Calculated properties

At the a mean-field microkinetic model on RPBE//rev-vdW-DF2 (worse than guessing on published processes) level, thermal ALD of Ru on Ru(10-15) using Ru(dmbd)(CO)3 and NH3 (doses: 10 Pa for 2 s then 100 Pa for 10 s, with 5 s purges, dmbd: 2,3-dimethylbutadiene) (remark: this model missed its lab check; every site acts as a step edge in the model; the model has no sink for the precursor's carbon, so any that stays limits growth; no sign that the precursor is stable; near this end, growth that counts as self-limited may still rise with the dose) shows a top of the ALD temperature window over a 50 to 400 °C sweep of 400 °C. At the a mean-field microkinetic model on r2SCAN+rVV10//rev-vdW-DF2 (worse than guessing on published processes) level, thermal Rh ALD (precursor: Rh(COD)Cp, reactant: N2H4, substrate: Rh(111)) (doses: 10 Pa for 2 s then 100 Pa for 10 s, with 5 s purges, cod: 1,5-cyclooctadiene) (remark: this model missed its lab check; the model has no sink for the precursor's carbon, so any that stays limits growth; no sign that the precursor is stable; the slab's lower magnetic state isn't used) shows a top of the ALD temperature window over a 50 to 400 °C sweep of 400 °C.